Calculated properties

When an inhibitor layer of octylphosphonic acid (bound by OctPO3H2 → PC8H18O3* + ½ H2) on bare Ru(0001) (1.57 nm² cell, 0.6 molecules per nm²) is calculated with r²SCAN+rVV10, the average O-Ru bond length to the surface is 2.12 Å, the average Bader charge on each molecule's largest adsorbed fragment is -0.63 e and the Δμ per cell vs. the uninhibited surface (positive for positive end outward) is 0.84 e Å.